Computed values

Q: What does r²SCAN+U give for perovskite YTiO<sub>3</sub>?
A: The free path beyond which half of the heat is carried at 300 K by the Boltzmann equation in r2SCAN+U is 30.4 nm and the share of the heat-carrying phonons' scattering that is by four-phonon collisions at 300 K by the Boltzmann equation in r2SCAN+U is 5.7 %.

Q: What does r²SCAN+U give for La<sub>2</sub>Ni<sub>2</sub>O<sub>5</sub> (space group C2/c, monoclinic)?
A: The free path beyond which half of the heat is carried at 300 K by the Boltzmann equation in r2SCAN+U is 20.8 nm and the share of the heat-carrying phonons' scattering that is by four-phonon collisions at 300 K by the Boltzmann equation in r2SCAN+U is 8.0 %.

Q: What does r²SCAN+U give for HfV<sub>3</sub>O<sub>8</sub> (space group Pc, monoclinic)?
A: The free path beyond which half of the heat is carried at 300 K by the Boltzmann equation in r2SCAN+U is 8.9 nm and the share of the heat-carrying phonons' scattering that is by four-phonon collisions at 300 K by the Boltzmann equation in r2SCAN+U is 7.0 %.

Task: estimate the r²SCAN+U result for Sr<sub>2</sub>Cu(PO<sub>4</sub>)<sub>2</sub> (space group C2/m, monoclinic).
Answer: free path beyond which half of the heat is carried at 300 K by the Boltzmann equation in r2SCAN+U 14.3 nm and share of the heat-carrying phonons' scattering that is by four-phonon collisions at 300 K by the Boltzmann equation in r2SCAN+U 16.3 %

Task: estimate the r²SCAN+U result for TiTaO<sub>4</sub> (space group I4<sub>1</sub>md, tetragonal).
Answer: free path beyond which half of the heat is carried at 300 K by the Boltzmann equation in r2SCAN+U 52.4 nm, share of the heat-carrying phonons' scattering that is by four-phonon collisions at 300 K by the Boltzmann equation in r2SCAN+U 8.0 % and ratio of the lattice thermal conductivity to the linear expansion at 300 K in r2SCAN+U 2.95 MW/m

Q: What does r²SCAN+U give for MgNiTiO(PO4)2 (space group Pnma)?
A: The free path beyond which half of the heat is carried at 300 K by the Boltzmann equation in r2SCAN+U is 6.1 nm and the share of the heat-carrying phonons' scattering that is by four-phonon collisions at 300 K by the Boltzmann equation in r2SCAN+U is 18.1 %.

Task: estimate the r²SCAN+U result for Cu<sub>2</sub>NiO<sub>2</sub> (space group C2/c, monoclinic).
Answer: free path beyond which half of the heat is carried at 300 K by the Boltzmann equation in r2SCAN+U 15.1 nm and share of the heat-carrying phonons' scattering that is by four-phonon collisions at 300 K by the Boltzmann equation in r2SCAN+U 16.5 %

Q: What does r²SCAN+U give for V<sub>2</sub>SiO<sub>4</sub> (space group Pmma, orthorhombic)?
A: The free path beyond which half of the heat is carried at 300 K by the Boltzmann equation in r2SCAN+U is 104.8 nm and the share of the heat-carrying phonons' scattering that is by four-phonon collisions at 300 K by the Boltzmann equation in r2SCAN+U is 6.4 %.

Q: What does r²SCAN+U give for BaCuO<sub>2</sub> (space group Cmcm, orthorhombic)?
A: The free path beyond which half of the heat is carried at 300 K by the Boltzmann equation in r2SCAN+U is 37.9 nm and the share of the heat-carrying phonons' scattering that is by four-phonon collisions at 300 K by the Boltzmann equation in r2SCAN+U is 4.9 %.

Task: estimate the r²SCAN+U result for CuHg<sub>3</sub>O<sub>4</sub> (space group P2<sub>1</sub>/c, monoclinic).
Answer: free path beyond which half of the heat is carried at 300 K by the Boltzmann equation in r2SCAN+U 9.0 nm and share of the heat-carrying phonons' scattering that is by four-phonon collisions at 300 K by the Boltzmann equation in r2SCAN+U 11.0 %

Q: What does r²SCAN+U give for Mg<sub>2</sub>VO<sub>3</sub> (space group P-3m1, trigonal)?
A: The free path beyond which half of the heat is carried at 300 K by the Boltzmann equation in r2SCAN+U is 27.3 nm and the share of the heat-carrying phonons' scattering that is by four-phonon collisions at 300 K by the Boltzmann equation in r2SCAN+U is 7.0 %.

Q: What does r²SCAN+U give for WBO<sub>3</sub> (space group P6<sub>3</sub>22, hexagonal)?
A: The free path beyond which half of the heat is carried at 300 K by the Boltzmann equation in r2SCAN+U is 99.7 nm and the share of the heat-carrying phonons' scattering that is by four-phonon collisions at 300 K by the Boltzmann equation in r2SCAN+U is 3.6 %.

Task: estimate the r²SCAN+U result for MnScO3 (space group P63cm).
Answer: free path beyond which half of the heat is carried at 300 K by the Boltzmann equation in r2SCAN+U 49.6 nm and share of the heat-carrying phonons' scattering that is by four-phonon collisions at 300 K by the Boltzmann equation in r2SCAN+U 3.5 %

Task: estimate the r²SCAN+U result for Sr<sub>7</sub>Mn<sub>4</sub>O<sub>15</sub> (space group I4/mmm, tetragonal).
Answer: free path beyond which half of the heat is carried at 300 K by the Boltzmann equation in r2SCAN+U 26.7 nm and share of the heat-carrying phonons' scattering that is by four-phonon collisions at 300 K by the Boltzmann equation in r2SCAN+U 8.1 %

Q: What does r²SCAN+U give for MnAl2O4 (space group P4122)?
A: The free path beyond which half of the heat is carried at 300 K by the Boltzmann equation in r2SCAN+U is 178.6 nm and the share of the heat-carrying phonons' scattering that is by four-phonon collisions at 300 K by the Boltzmann equation in r2SCAN+U is 2.5 %.